Calculated properties

Cu substituting for Si (Cu_Si) in alpha-quartz silicon(IV) oxide (charge 0, spin 3/2, about C2 symmetry, nucleus: O with 2 Si at 1.61 to 1.62 Å, 4.23 Å from the atom with the most spin, mean of 2 alike) was studied in DD-PBE0 on HSE06 geometries, where its isotropic ¹⁷O hyperfine coupling a equals -0.60 MHz, its axial ¹⁷O hyperfine coupling b (A∥ = a + 2b) equals -1.71 MHz, its quadrupole coupling eQVzz/h of ¹⁷O equals -5.35 MHz and its net spin on the atom (in its Voronoi cell) equals 0.025 electrons.
Within DD-PBE0 on HSE06 geometries, the Mg–vacancy complex (Mg_Ga–V_O) in beta-gallium sesquioxide in C2/m (charge 0, spin 1/2, on the O site with 3 Ga at a mean 1.91 Å and the Ga site with 6 O at a mean 2.00 Å, about C1 symmetry, nucleus: O with 3 Ga at 1.85 to 1.91 Å, 3.47 Å from the atom with the most spin) (remark: this charge is never the stable one) is found to have an isotropic ¹⁷O hyperfine coupling a of -16.5 MHz, an axial ¹⁷O hyperfine coupling b (A∥ = a + 2b) of -2.10 MHz, a quadrupole coupling eQVzz/h of ¹⁷O of 6.92 MHz and a net spin on the atom (in its Voronoi cell) of 0.019 electrons.